First-principles data

formula  symmetry  case  functional  remark  result
tetragonal TiNi5Cu2  I4/mmm  (001) plane strained biaxially by +1.6%  EAM (force field)  -  energy relative to the unstrained cell 2.712 meV/atom; mean in-plane stress, positive in tension 2.159 GPa
r-TiAl2  -  ε_biax = +1.5% in the (001) plane, all other strains zero  EAM (force field)  -  energy relative to the unstrained cell 6.074 meV/atom; mean in-plane stress, positive in tension 3.714 GPa
cubic Nb6InGa  Pm-3  +2.4% [111] uniaxial strain, lateral dimensions fixed  PET-OMAD-S (machine-learned potential)  -  energy relative to the unstrained cell 5.580 meV/atom; uniaxial stress, positive in tension 4.091 GPa
tetragonal In5P4Sb  I-4m2  -0.75% axial strain in the [001] direction  r2SCAN meta-GGA  -  energy relative to the unstrained cell 0.267 meV/atom; uniaxial stress, positive in tension -0.406 GPa
Al2TeO6  P-31m  -3% biaxial strain in the (11-20) plane  PET-OMAD-S (machine-learned potential)  -  energy relative to the unstrained cell 25.38 meV/atom; mean in-plane stress, positive in tension -14.77 GPa
orthorhombic GaVO4  Cmcm  -0.75% axial strain in the [100] direction  DFT (PBEsol)  -  energy relative to the unstrained cell 0.422 meV/atom; uniaxial stress, positive in tension -1.476 GPa
rhombohedral BaSrIrMg  R3m  (0001) plane strained biaxially by +2.4%  MACE-MPA-0 (machine-learned potential)  -  energy relative to the unstrained cell 9.630 meV/atom; mean in-plane stress, positive in tension 1.662 GPa
monoclinic C13H10N4O5  C2  (010) plane strained biaxially by -3%  rVV10  -  energy relative to the unstrained cell 2.395 meV/atom; mean in-plane stress, positive in tension -1.465 GPa
Mo2GaC MAX phase  P63/mmc  +2.25% shear strain between [1-100] and [11-20]  PET-OMAD-S (machine-learned potential)  -  energy relative to the unstrained cell 1.443 meV/atom; shear stress 1.566 GPa
TaNbAsP  Cm  +1.5% shear strain between [100] and [010]  SevenNet-0 (machine-learned potential)  -  energy relative to the unstrained cell 0.715 meV/atom; shear stress 0.900 GPa
monoclinic Rb3KCa2Pb2  Pm  (100) plane strained biaxially by +1%  DFT (PBEsol)  -  energy relative to the unstrained cell 0.383 meV/atom; mean in-plane stress, positive in tension 0.153 GPa
tetragonal ScAg2O4  I4_1/a  +1.5% axial strain in the [001] direction  r2SCAN meta-GGA  -  energy relative to the unstrained cell 1.528 meV/atom; uniaxial stress, positive in tension 2.858 GPa
monoclinic Cs2HfF4Br2  C2/m  ε_biax = +3% in the (001) plane, all other strains zero  r2SCAN meta-GGA  -  energy relative to the unstrained cell 3.770 meV/atom; mean in-plane stress, positive in tension 0.895 GPa
Au2SnSb2  R-3m  -3% biaxial strain in the (0001) plane  MACE-MPA-0 (machine-learned potential)  -  energy relative to the unstrained cell 4.797 meV/atom; mean in-plane stress, positive in tension -0.946 GPa
monoclinic InGaAl3Sb5  Cm  ε_biax = +1.6% in the (001) plane, all other strains zero  GAM  -  energy relative to the unstrained cell 4.370 meV/atom; mean in-plane stress, positive in tension 1.410 GPa
hexagonal Co3Si  P6_3/mmc  +3% axial strain in the [0001] direction  GFN1-xTB (tight binding)  -  energy relative to the unstrained cell 9.235 meV/atom; uniaxial stress, positive in tension 8.513 GPa
Sr3Ca3HfO8  C2/m  +2% uniaxial strain along [001]  DFT (PBEsol)  -  energy relative to the unstrained cell 2.694 meV/atom; uniaxial stress, positive in tension 2.887 GPa
CaTiGe2O7  C2  +1% biaxial strain in the (001) plane  rigid-ion Morse (force field)  -  energy relative to the unstrained cell 1.578 meV/atom; mean in-plane stress, positive in tension 1.984 GPa
rhombohedral Pb4STe3  R-3m  (0001) plane strained biaxially by +3%  GFN1-xTB (tight binding)  -  energy relative to the unstrained cell 12.31 meV/atom; mean in-plane stress, positive in tension 2.328 GPa
Ag2SnSe3  Cmc21  -4.5% biaxial strain in the (001) plane, other dimensions held  DFT (PBEsol)  -  energy relative to the unstrained cell 39.69 meV/atom; mean in-plane stress, positive in tension -5.215 GPa
monoclinic NbP2  C2/m  (010) plane strained biaxially by -3%  HISS  -  energy relative to the unstrained cell 44.43 meV/atom; mean in-plane stress, positive in tension -14.62 GPa
trigonal Ge2As2Te5  P-3m1  +1.5% axial strain in the [0001] direction  rev-vdW-DF2  -  energy relative to the unstrained cell 0.637 meV/atom; uniaxial stress, positive in tension 0.501 GPa
Rb3CrTe4  I-43m  -1.5% biaxial strain in the (001) plane  MACE-MPA-0 (machine-learned potential)  -  energy relative to the unstrained cell 1.484 meV/atom; mean in-plane stress, positive in tension -0.363 GPa
tetragonal AgPtCuAl5  P4mm  -0.75% axial strain in the [001] direction  EAM (force field)  doubtful: it relaxed to a cell whose proportions differ from the given one's by over 8%  energy relative to the unstrained cell 0.166 meV/atom; uniaxial stress, positive in tension -0.463 GPa